Calculated properties

With r²SCAN, we obtain for B4 Cr1 Fe2 Mg1 (Pmmm) a compression modulus of 163 GPa. Calculations on ScZr2NiAu2Al3 (Amm2) with r²SCAN yield an interband ε2 averaged over 800–2500 nm of 39. Calculations on Au1 Pd6 Zn2 (Fmmm) with r²SCAN yield a nearest-neighbour Pd–Zn distance of 2.65 Å and a nearest-neighbour Pd–Au distance of 2.71 Å. With r²SCAN+rVV10, we obtain for Br3 Cl1 Cs2 Pb1 (Immm) an effective mass of electrons of 0.27 m_0. Calculations on CuTi2Se4 (Fd-3m) with r²SCAN yield an ε′(633 nm) of 8.4 and an imaginary permittivity ε″ at 633 nm of 10. Calculations on B3 Cs1 Eu1 H12 (P21212) with r²SCAN yield a size of the Eu NMR quadrupolar coupling CQ of 51.1 MHz and a highest pure quadrupole resonance frequency of europium of 14.8 MHz. As measured, In1 P1 S4 (tetragonal, I-4) has a density of 3.177 g/cm³ (calculated from X-ray cell). Calculations on In1 P1 S4 (C2/m) with r²SCAN+rVV10 yield an energy above hull (E_hull) of 13 meV per atom, a cohesive energy per atom of 3.56 eV per atom and a calculated density of 3.33 g/cc. With r²SCAN, we obtain for Ni3 Sc1 (R-3m) a ħω_p of 2.88 eV, an rms Fermi velocity ⟨v_F²⟩^(1/2) of 2.25 ×10⁵ m/s, an electrical resistivity times electron MFP of 15.6 ×10⁻¹⁶ Ω m², a minimum plasma frequency of 2.38 eV, a maximum Drude plasma frequency of 3.10 eV and a ρλ product along the best axis of 14.0 ×10⁻¹⁶ Ω m².